Computed values

crystal, symmetry, method, result, experimental value
tetragonal CuGeZr, #139, GGA-PBEsol, density 7.89 g/cm³; energy above competing phases -45 meV/atom; states at Fermi level 0.28 per eV per atom, -
rhombohedral Cl₂Hf, #160, r2SCAN+rVV10, density 6.67 g/cm³; energy above competing phases 13 meV/atom; cohesive energy 4.98 eV/atom, -
trigonal BrO₉Pb₂Sb₃, #147, r2SCAN+rVV10, density 6.67 g/cm³; energy above competing phases 27 meV/atom; cohesive energy 4.30 eV/atom, -
tetragonal AlZr, #123, r²SCAN, density 5.11 g/cm³; energy above competing phases 64 meV/atom; cohesive energy 5.12 eV/atom; states at Fermi level 0.68 per eV per atom, "AlZr (Cmcm): density = 5.02 g/cm³ (X-ray density, Guinier X-ray diffraction)"
orthorhombic AuP₂PbPd, #63, r²SCAN, density 9.27 g/cm³; energy above competing phases 91 meV/atom; cohesive energy 3.67 eV/atom; states at Fermi level 0.35 per eV per atom, -
orthorhombic Ga₂O₄Sr, #62, r²SCAN, density 6.26 g/cm³; energy above competing phases 95 meV/atom; cohesive energy 5.02 eV/atom, -
monoclinic Cs₂GaSSe₄Ta, #12, r2SCAN+rVV10, density 4.52 g/cm³; energy above competing phases 124 meV/atom; cohesive energy 4.07 eV/atom, -
tetragonal BeGe₂N₄Zn, #82, r²SCAN, density 5.55 g/cm³; energy above competing phases 38 meV/atom, -
orthorhombic Cu₂LiPS₄, #31, r²SCAN, density 3.21 g/cm³; energy above competing phases 112 meV/atom; cohesive energy 3.57 eV/atom, -
orthorhombic AsNaSiTe, #29, r²SCAN, density 3.82 g/cm³; energy above competing phases 41 meV/atom; cohesive energy 3.21 eV/atom, -
tetragonal CoMo₉Na₂₀O₄₀, #82, r2SCAN+U, density 3.63 g/cm³; energy above competing phases 33 meV/atom, -
orthorhombic HNSi, #29, r2SCAN+rVV10, density 2.16 g/cm³; cohesive energy 4.75 eV/atom, -